Calculated properties

At the r²SCAN+D3(BJ) level, CsRb2NbSe3Te (space group Cm) shows an average high-frequency dielectric constant of 4.104 and an isotropically averaged refractive index n(λ → ∞) of 2.026.
According to r²SCAN+D3(BJ)-ATM, Sr3Ti2ZrO9 (space group P-3m1) (+2.4% biaxial strain in the (0001) plane) has an average high-frequency dielectric constant of 5.108, an isotropically averaged refractive index n(λ → ∞) of 2.260 and a birefringence Δn (n_e − n_o) of -0.036.
According to AK13, NaAgO2 (space group C2/c, monoclinic) has an average high-frequency dielectric constant of 4.300 and an isotropically averaged refractive index n(λ → ∞) of 2.074.
At the EV93 level, rubidium selenide (space group Fdd2, orthorhombic) (with the lattice vectors of Cs2Se) shows an average high-frequency dielectric constant of 3.284 and an isotropically averaged refractive index n(λ → ∞) of 1.812.